DFT results

Sn5Te6 [C2/m], elements: metals; r2SCAN; formation energy of the most stable exchange antisite pair: 1.34 eV
Sc3In6Zr6CTe18 [Cm], no spin; r²SCAN+rVV10; density ρ: 5.91 g/cm3; cohesive energy Ec: 4.25 eV per atom; density of states at the Fermi level: 0.308 per eV per atom
ZrTi2N3 [Immm]; r2SCAN; E_f: -1.89 eV per atom
YZrCo6 [R3m]; r2SCAN; largest local moment: 1.81 μ_B; spontaneous magnetization: 0.81 T; absolute value of the spin polarization at EF: 54 %; energetic preference for ferromagnetism over the lowest-lying alternative ordering: 21 meV per magnetic atom
RbAgHfTe3 [P21/m], (10-1)-oriented surface; r²SCAN+rVV10; surface formation energy: 0.34 J m⁻²
BiRhSe [P213]; r2SCAN; clamped-ion permittivity ε∞ computed with the r2SCAN functional: 27.14
iridium diboride [Pmmn], dilute solid solution of niobium; r2SCAN; ΔH_sol(Nb): -1.47 eV; Nb solution enthalpy at saturation: 0.97 eV; volume change per Nb solute atom: 2.0 Å3
Li12Mo5O17 [P-1]; r2SCAN; E_f: -2.20 eV per atom